DFT results

zirconium nitride (ZrN) (Fm3̄m, No. 225), random substitution of zirconium by ruthenium, c = 12.0/100 per lattice site, or 24% relative to Zr sites only by LDA on PBEsol geometries -> density of states at the Fermi level 0.27 states/(eV atom)
Ir(111) (clean), band of the bend of OH bonded to two Ir (2 modes per cell) at the reacting site after the step H2O → OH* + H* (H2O dissociates at a bond to H), cell area 1.0 nm² by rev-vdW-DF2 (remark: such values missed their lab check in r2SCAN+rVV10; the product may have lower forms) -> harmonic wavenumber (intensity-weighted mean) 741 cm-1